Calculated properties

DFT (r2SCAN) gives SrCa2SSe2 [Immm] (-2.4% biaxial strain in the (001) plane) an a of 4.118 angstrom, a length of lattice vector b of 5.829 angstrom, a c-axis lattice parameter of 12.87 angstrom, a crystallographic density Dx of 3.846 g/cm³, a mean nearest-neighbor separation of 2.918 angstrom and a d_min(S–first shell) of 2.915 angstrom.

DFT (PBEsol) gives Ag5Al3 [Cmmm] a dimensionless electron–phonon coupling λel-ph of 0.275 and an electron mean free path at 300 K of 17.39 nm.

hybrid DFT (HSE06) predicts that NiSe [R-3m] (on the lattice of NiTe) has a theoretical energy gap of 0.00 eV.

hybrid DFT (HSE06) gives LaAuZn2Ga [F222] a mean atomic volume of 20.5 Å³ per atom.

TM predicts that AlCLi [F-43m] has an average electron effective mass of 0.26 m_e.

PET-OMAD-S (machine-learned potential) gives SrBa2Br5Cl [Cm] a ΔEf of -2.36 eV per atom.

DFT (PBEsol) gives AlPSe3Te [P1] (remark: without LO-TO splitting) a highest Γ-point phonon frequency of 404 1/cm.

DFT-LDA predicts that LaO6PtSb [P312] (under biaxial strain of -0.8% in the (0001) plane) has a strain energy of 1.428 meV per atom and a mean in-plane stress (negative in compression) of -2.048 GPa.

PBEsol+U predicts that wurtsalt ZnZrN2 [P3m1] has an average high-frequency dielectric constant of 8.650, a direction-averaged n(0) of 2.941 and a birefringence (ne − no) of -0.360.

optB86b-vdW predicts that AgAu3In2Y6 [I4mm] has an average DOS within approximately ±0.4 eV of the Fermi level of 0.749 states/eV per atom.

DFT (PBEsol) gives IrLaScSr2 [P4/mmm] a (ρλ)_ab of 31.64 10⁻¹⁶ Ω m², a c-axis resistivity–mean free path product of 29.87 10⁻¹⁶ Ω m², a Poisson's ratio (Voigt–Reuss–Hill average) of 0.305, a polycrystalline longitudinal sound velocity of 3.487 km s⁻¹, a transverse sound velocity vt of the polycrystalline aggregate of 1.845 km s⁻¹ and a Debye temperature derived from elastic moduli of 185.1 K.

DFT-LDA predicts that BaTiN2 [P4/nmm] (on the lattice of BaHfN2) has a theoretical lowest direct band-gap energy E_dir of 0.826 eV.

DFT (r2SCAN) predicts that Ni8Sn [I4/mmm] (under biaxial strain of +3% in the (001) plane) has a net magnetic moment μ of 0.47 Bohr magnetons per atom.

BEEF-vdW predicts that CsSrH2F [P4/mmm] has a mean atomic volume of 23.8 Å³ per atom.

DFT-LDA predicts that I4LiNa2Tl [Cmmm] (under biaxial strain of -1% in the (010) plane) (remark: without LO-TO splitting) has a highest Γ-point phonon frequency of 223 1/cm.

DFT (r2SCAN) predicts that GaNbPt [F-43m] has a ΔEf of -0.73 eV per atom.